{"formula": "TaWSb", "sg": "P4/nmm", "xc": "DFT (r2SCAN)", "volume [Å³/atom]": 20.6}
{"formula": "BaLaGaHfO₆(02-21) slab", "sg": "R3", "xc": "DFT (r2SCAN)", "surface energy [J/m2]": 1.09}
{"formula": "Ni₅Zn₄Ge₂(1 1 6) slab", "sg": "Immm", "xc": "RPBE", "adsorption energy of whole H2O in RPBE [eV]": -0.19}
{"formula": "Mg₄MnO₅(3 1 0) slab", "sg": "I4/m", "case": "against: CdTe", "xc": "r2SCAN+rVV10", "semilocal ionisation energy [eV]": 3.01, "semilocal electron affinity [eV]": 0.38}
{"formula": "MgZn₂As₂", "sg": "P-3m1", "xc": "DFT (r2SCAN)", "binding energy of a hydrogen-like donor [meV]": 3.5, "orbital radius of a hydrogen-like donor [Å]": 70.6, "static permittivity that screens a point charge": 28.7}
{"formula": "NaGaSe₂(1 1 0) slab", "sg": "I-42d", "xc": "r2SCAN+rVV10", "ionization energy [eV]": 5.67}
{"formula": "Ca3ErSc7ThO16", "sg": "P21", "xc": "DFT (r2SCAN)", "remark": "4f moments left out", "net magnetic moment [μB/atom]": 0.00}
{"formula": "NaSr5GeSe5", "sg": "Pm", "xc": "hybrid DFT (HSE06)", "computed least direct gap [eV]": 2.11, "computed band gap with spin-orbit coupling [eV]": 2.04}